Simulation summary

According to r2SCAN + spin-orbit coupling, double perovskite Ba₂MgTeO₆ has a spin-orbit split-off energy of 0.018 eV, a spin splitting ΔEVB of 0.00 meV, a valence-band spin-splitting coefficient α of 0.00 eV Å, a magnitude of the conduction-band spin splitting of 0.00 meV and a CB spin-splitting coefficient α of 0.00 eV Å.